Q: What does PBEsol+D3(BJ) give for SbGaO2Se (P4mm) (-0.75% biaxial strain in the (001) plane)?
A: The E_strain is 1.396 meV atom⁻¹ and the average in-plane normal stress (+ tensile, − compressive) is -1.841 GPa.

Task: estimate the PET-OMAD-S (machine-learned potential) result for In5P2Bi2Sb (C2) (+1.5% biaxial strain in the (001) plane, other dimensions held).
Answer: E_strain 4.372 meV atom⁻¹ and average in-plane normal stress (+ tensile, − compressive) 1.446 GPa

Task: estimate the DFT (r2SCAN) result for RbInI4O12 (C2) (-0.5% biaxial strain in the (001) plane).
Answer: E_strain 0.277 meV atom⁻¹ and average in-plane normal stress (+ tensile, − compressive) -0.260 GPa

Task: estimate the hybrid DFT (HSE06) result for Cd5ZnSSe5 (P3m1) (-3% biaxial strain in the (0001) plane, other dimensions held) (remark: doubtful: two programs disagree under PBEsol).
Answer: E_strain 20.45 meV atom⁻¹

Q: What does DFT (r2SCAN) give for tetragonal BaWO4 (-1.2% uniaxial strain along [001])?
A: The E_strain is 0.573 meV atom⁻¹ and the tension-positive uniaxial stress is -0.726 GPa.

Task: estimate the MACE-MPA-0 (machine-learned potential) result for HfNb3Si2Ge2 (Pm) (+2.4% shear strain between [001] and [010]).
Answer: E_strain 3.787 meV atom⁻¹ and shearing stress (τ) 3.069 GPa

Task: estimate the Stillinger-Weber (force field) result for ZnS (P6_3mc) (-1.2% uniaxial strain along [11-20]).
Answer: E_strain 0.614 meV atom⁻¹ and tension-positive uniaxial stress -0.844 GPa

Q: What does DFT (r2SCAN) give for rhombohedral LaAlO3 (R-3c) (+3.6% shear strain between [1-100] and [11-20])?
A: The E_strain is 5.200 meV atom⁻¹ and the shearing stress (τ) is 4.623 GPa.

Task: estimate the DFT (LDA) result for Ba2YNbO6 (Fm-3m) (+2.4% biaxial strain in the (001) plane).
Answer: E_strain 16.79 meV atom⁻¹ and average in-plane normal stress (+ tensile, − compressive) 7.670 GPa

Q: What does CHGNet 0.3.0 (machine-learned potential) give for Li2BaCd2Ge2 (R-3m) (-2% uniaxial strain along [1-100])?
A: The E_strain is 0.453 meV atom⁻¹ and the tension-positive uniaxial stress is -0.290 GPa.

Q: What does MACE-MPA-0 (machine-learned potential) give for MgCdCoAs2O8 (P1) (+1.6% biaxial strain in the (001) plane, other dimensions held)?
A: The E_strain is 3.811 meV atom⁻¹ and the average in-plane normal stress (+ tensile, − compressive) is 2.749 GPa.

Task: estimate the PET-OMat-S (machine-learned potential) result for VPd5 (Cmmm) (-2.4% biaxial strain in the (100) plane).
Answer: E_strain 12.14 meV atom⁻¹ and average in-plane normal stress (+ tensile, − compressive) -5.833 GPa

Q: What does PET-OMAD-S (machine-learned potential) give for HfCuIr2Co2Al2 (P-4m2) (+3% biaxial strain in the (001) plane, other dimensions held)?
A: The E_strain is 29.66 meV atom⁻¹ and the average in-plane normal stress (+ tensile, − compressive) is 11.22 GPa.

Task: estimate the DFT (r2SCAN) result for Ba6SnO8 (Fm-3m) (+3% biaxial strain in the (001) plane, other dimensions held) (remark: doubtful: two programs disagree under PBEsol).
Answer: E_strain 18.41 meV atom⁻¹

Task: estimate the DFT (r2SCAN) result for SrMg5P4 (P-3m1) (+0.75% shear strain between [11-20] and [0001]).
Answer: E_strain 0.141 meV atom⁻¹ and shearing stress (τ) 0.282 GPa

Task: estimate the DFT (LDA) result for ZnPo (P63mc) (+1% biaxial strain in the (0001) plane).
Answer: E_strain 1.868 meV atom⁻¹ and average in-plane normal stress (+ tensile, − compressive) 0.934 GPa